Crystal	Case	Functional	Remark	Indium-115 quadrupolar coupling C_Q [MHz]
a-InGaO (In:Ga = 3:1)	In atom (bonded to 5 O; 3.52 Å from the defect) at an O vacancy (charge 0; the missing O was bonded to 1 In and 2 Ga; nearest metals Ga at 2.0 Å, In at 2.0 Å, Ga at 2.7 Å, Ga at 3.2 Å and In at 3.5 Å)	HSE06 on r2SCAN geometries	such values missed their lab check, which had only other elements; a learned potential made the glass	-204
a-InGaZnO$_4$ (cooling rate 3 K/ps)	In atom (bonded to 5 O; 2.82 Å from the defect) at an O vacancy (charge +2; the missing O was bonded to 2 In, 1 Ga and 1 Zn; nearest metals In at 2.0 Å, Zn at 2.1 Å, Ga at 2.3 Å, In at 2.8 Å and In at 2.8 Å)	LAK on r2SCAN geometries	such values missed their lab check, which had only other elements; a learned potential made the glass; includes a lasting rearrangement of the glass	85
amorphous In-Ga-Zn oxide (In:Ga:Zn = 4:2:3)	In atom (bonded to 6 O at 2.09 to 2.33 Å), defect-free, quenched sample 3	HSE06 on r2SCAN geometries	such values missed their lab check, which had only other elements; a learned potential made the glass	225
amorphous In-Ga-Zn-O (In:Ga:Zn = 4:1:1)	In atom (bonded to 6 O at 2.08 to 2.30 Å), quenched, defect-free, sample ID 1	LAK on r2SCAN geometries	such values missed their lab check, which had only other elements; a learned potential made the glass	-193